Calculated properties

GLLB-SC gives TiSi3C4 (Amm2) (remark: doubtful) a hole mass (harmonic mean over directions) of 0.831 m_e.